When the reaction cyclo[CCCHCHCHCH]* → CCHCHCHCHC* on Pt(111) is calculated with harmonic transition-state theory on r2SCAN+rVV10//rev-vdW-DF2 (remark: the same calculation in rev-vdW-DF2 missed its lab check on barriers), the log10 k_f(200 °C) in s⁻¹ is -0.2, the log10 k_f(300 °C) in s⁻¹ is 2.2, the log10 k_f(400 °C) in s⁻¹ is 3.8 and the log10(k_−1/s⁻¹), reverse step, T = 300 °C is 0.1.